At the LAK ΔSCF on r²SCAN geometries level, a Ti atom (bonded to 4 N at 2.02 to 2.20 Å and 2 O at 2.07 to 2.23 Å; 2.2 Å from the defect's centre; in the electrode's outer plane) at an N vacancy (in the electrode's outer plane) in a stack of amorphous HfO2 between TiN(001) electrodes with 5.2 more O per nm² (remark: atoms' shifts narrowly missed their lab check; one small model of the interface; the stack has a lower, rebuilt form; atoms move off their sites) shows a core-level Ti 2p binding-energy shift (relative to the same atom without the defect) of -0.08 eV.